- TaMoW$_8$ (space group #2): EAM (force field) volume per atom 16.0 Å3/atom
- SrCuO$_2$ (space group #63), -2% biaxial strain in the (010) plane: r²SCAN elastic strain energy 6.107 meV per atom, mean biaxial stress (tension positive) -3.488 GPa
- CsK$_3$S$_2$ (space group #115): GAM volume per atom 38.4 Å3/atom
- strontium aluminate (space group #11): rigid-ion Morse (force field) Voigt–Reuss–Hill shear modulus 61.12 GPa, VRH Young's modulus 161.8 GPa, ω$_{max}$(Γ) of the simulation cell 819.4 cm^-1, ν$_H$ 0.323, polycrystalline longitudinal sound velocity 7.293 km/s, transverse wave speed c$_T$ in a polycrystalline solid 3.726 km/s
- Cs2HgGeSe4 (space group I-42m): r²SCAN volume per atom 33.2 Å3/atom
- barium zincate (space group #63), at 15 GPa: PBE0-1/3 calculated lowest direct band-gap energy E$_{dir}$ 5.778 eV
- Cs$_2$PbSe$_2$O$_8$ (space group #166): GGA-PBEsol compression modulus 33 GPa
- Sn$_9$Si (space group #160), +3% biaxial strain in the (0001) plane, other dimensions held: PET-MAD-S 1.6 (machine-learned potential) lowest zone-center optical phonon frequency (negative if imaginary) 27.36 cm^-1
- C$_3$Si$_5$Ge$_8$ (space group #160): GGA-PBEsol volume per atom 17.7 Å3/atom
- Cu$_6$TeSe$_6$ (space group #166): SevenNet-l3i5 (machine-learned potential) formation energy from the elements 0.01 eV atom⁻¹
- HgZnSi$_2$Bi$_4$ (space group #82): SevenNet-l3i5 (machine-learned potential) formation energy from the elements 0.26 eV atom⁻¹
- YZnAsO (space group #166): MACE-MPA-0 (machine-learned potential) compression modulus 88 GPa
- In2Si2S3O3 (space group P1): GGA-PBEsol transverse wave speed c$_T$ in a polycrystalline solid 2.942 km/s, Debye temperature Θ$_D$ from the average sound velocity 379.3 K
- MgTaIrZn (space group F-43m): rVV10 formation energy from the elements -0.30 eV atom⁻¹
- CoSn2 (space group I4/mcm): r²SCAN phonon-limited basal-plane resistivity at 300 K 10.32 μΩ cm, phonon-limited resistivity along the c axis at 300 K 21.45 μΩ cm, electron-phonon coupling parameter 0.236, electronic MFP λ$_e$ (T = 300 K) 12.43 nm
- Ba$_4$Pd$_2$CuAuP$_4$ (space group #44): GGA-PBEsol compression modulus 72 GPa